{"formula": "intermetallic MgSc3Ru2", "sg": "P4/mmm, No. 123", "case": "Ag on the Mg site, 25% Ag", "xc": "OFR2", "DOS within ~0.4 eV of EF [states/eV per atom]": 0.556}
{"formula": "V7Rh", "sg": "Im-3m", "xc": "HSE06", "DOS within ~0.4 eV of EF [states/eV per atom]": 0.941}
{"formula": "Hf2AlN MAX phase", "sg": "P63/mmc", "case": "neutral Al-on-Hf antisite, 32-atom cell", "xc": "PBEsol", "DOS within ~0.4 eV of EF [states/eV per atom]": 0.332}
{"formula": "intermetallic Mg5Ni", "sg": "P-62m, No. 189", "xc": "MS-B86bl", "DOS within ~0.4 eV of EF [states/eV per atom]": 0.430}
{"formula": "Ag5Al6", "sg": "C2/m", "case": "Ge substituting for Al (next to 2 Ag and 10 Al), 1 in 18", "xc": "HSE06", "DOS within ~0.4 eV of EF [states/eV per atom]": 0.250}
{"formula": "AgAl7", "sg": "Fm-3m", "case": "Sn substituting for Al (next to 2 Ag and 10 Al), 1 in 28", "xc": "PBEsol", "DOS within ~0.4 eV of EF [states/eV per atom]": 0.355}
{"formula": "zirconium vanadium manganese germanide (Zr2VMnGe2)", "sg": "P-4m2, No. 115", "case": "Cr on the Mn site, 1 in 4", "xc": "PBEsol", "remark": "doubtful", "DOS within ~0.4 eV of EF [states/eV per atom]": 0.640, "spin polarization around the Fermi energy [%]": 12.44, "net magnetic moment of the simulation cell (spin only) [μ_B]": 4.148, "highest spin moment of any atom [μ_B]": 2.313}
{"formula": "Ca5Sn2Sb", "sg": "Fmmm", "xc": "rev-vdW-DF2", "DOS within ~0.4 eV of EF [states/eV per atom]": 0.343}
{"formula": "intermetallic W8Sn", "sg": "I4/mmm, No. 139", "xc": "r2SCAN", "DOS within ~0.4 eV of EF [states/eV per atom]": 0.364}
{"formula": "lanthanum scandium rhodium germanide (La2ScRh4Ge3)", "sg": "C222, No. 21", "case": "Zn on the Ge site (5-fold site), 1 in 9", "xc": "PBEsol", "DOS within ~0.4 eV of EF [states/eV per atom]": 0.614}
{"formula": "tantalum vanadium carbide (TaV5C6)", "sg": "C2/m, No. 12", "xc": "r2SCAN", "DOS within ~0.4 eV of EF [states/eV per atom]": 0.534}
{"formula": "intermetallic Ca2GaBi4", "sg": "I4/mmm, No. 139", "xc": "HSE06", "remark": "doubtful", "DOS within ~0.4 eV of EF [states/eV per atom]": 0.363}